Simulation summary

Crystal; Case; Functional; Remark; Result
F-terminated β-Ga2O3(010) (11.6 F/nm²); ligand transfer F* + SiF3Cl → Cl* + SiF4, which hands Cl to a top Ga atom (originally bonded to 3 F and 2 O), 1.37 nm² cell; RPBE//r2SCAN+rVV10; "not checked against measurements; the ligand ends on another atom; the surface is metastable, as it has a lower form"; reaction energy (from the most strongly bound state found to the separated products) -0.52 eV
clean c(4×4)β surface of AlAs(001); reaction AsH3(g) → AsH2* + H* (dissociative adsorption) at the two atoms of one dimer (bare As and bare As), the dimer is the middle one of its block, 1.28 nm² cell; r2SCAN+rVV10; "not checked against measurements; other bonds change too"; reaction energy (from the separated reactants to the product) 0.90 eV